First-principles data

formula & space group & system & theory & remark & result \\
\hline
MgNi2O3(10-10) surface & P-3m1, #164 & film thickness 10.3 Å & SevenNet-0 (machine-learned potential) & - & surface energy 2.28 J/m² \\
Ti2VCN2 & P3m1, #156 & neutral nitrogen-site vacancy (next to 6 Ti), 24-atom supercell & DFT (PBE) & - & density of states within about 0.4 eV of the Fermi level 0.477 states/eV per atom \\
NaLiCl2 & P4/mmm & (110) surface, 5.4 Å film & DFT (PBE) & - & ionization potential 6.94 eV \\
CoNiGeSi & P21/m & (010) surface, 9.7 Å film & DFT (PBEsol) & - & mean distance to the nearest neighbour 2.252 Å; distance between the film's outermost nuclei 8.163 Å; shortest distance between two atoms 2.196 Å \\
L12 PtNi3 & Pm-3m & - & DFT (PBE) & - & density of states within about 0.2 eV of the Fermi level 1.576 states/eV per atom; spin polarisation near the Fermi level -70.34 %; largest spin moment on one atom 0.726 μB \\
NaLiTi2O4(010) surface & C2/m, #12 & film thickness 5.8 Å & DFT-LDA & doubtful: it includes the strain energy of another functional's geometry & surface energy 1.79 J/m² \\
V2RuFe(110) surface & P4/mmm, #123 & film thickness 4.1 Å & DFT (PBEsol) & doubtful & mean distance to the nearest neighbour 2.319 Å; distance between the film's outermost nuclei 2.038 Å; shortest distance between two atoms 2.272 Å \\
PtS2 & P-3m1 & sheet, 3 layers & DFT (PBEsol) & doubtful: it includes the strain energy of another functional's geometry & cleavage energy 0.11 J/m² \\
CuInF4(100) surface & C2/m, #12 & film thickness 13.7 Å & PBE+D4 & - & work function 5.24 eV \\
TaMoS2Te2 & P-6m2, #187 & - & PBE+D3(BJ) & - & lattice constant a 3.369 Å; lattice constant c 12.88 Å \\
HfTiSi2 & P21/m & - & DFT (PBE) & doubtful: it includes the strain energy of another functional's geometry & energy of formation -0.75 eV per atom \\
In2GaAlAs4 & R3m & neutral As vacancy (next to 1 Ga and 3 In), 32-atom cell, from the pure elements & DFT-LDA & doubtful & defect formation energy 2.25 eV \\